With LDA, we obtain for 4H-Ag [P63/mmc] (remark: without LO-TO splitting) a maximum zone-center phonon frequency (no LO-TO splitting) of 191 1/cm.
With revPBE0, we obtain for rhombohedral CoIr₃Sb₄TeSe₃ [R3, no. 146] (remark: doubtful: it includes the strain energy of another functional's geometry) a mixing enthalpy with respect to R3 Ir₄Sb₄TeSe₃ and R3 Co₄Sb₄TeSe₃ of 14.17 meV/atom.
With LDA, we obtain for tetragonal KAg₂SbSe₄ [I4̄2m, no. 121] a density of electronic states g(E) within roughly 0.2 eV on either side of the Fermi level of 0.045 states/eV per atom.
Calculations on tetragonal MgZr₄Cu [P4/mmm, no. 123] with r2SCAN+SOC yield a density of electronic states g(E) within roughly 0.4 eV on either side of the Fermi level of 0.779 states/eV per atom.
Calculations on tetragonal Pt₅GaP [P4/mmm, no. 123] with vdW-DF3-opt1 yield a density of electronic states g(E) within roughly 0.2 eV on either side of the Fermi level of 0.151 states/eV per atom.
With SG4, we obtain for orthorhombic Nb₂Sn [Cmmm, no. 65] (on the lattice of Hf2Sn) a density of electronic states g(E) within roughly 0.2 eV on either side of the Fermi level of 0.706 states/eV per atom.
With AM05, we obtain for B2PN [R3m] (remark: without LO-TO splitting) a maximum zone-center phonon frequency (no LO-TO splitting) of 1022 1/cm.
With PET-OMAD-S (machine-learned potential), we obtain for tetragonal Zr₆WPt [I4/mmm, no. 139] (at 4.5 GPa) (remark: without LO-TO splitting) a maximum zone-center phonon frequency (no LO-TO splitting) of 202 1/cm.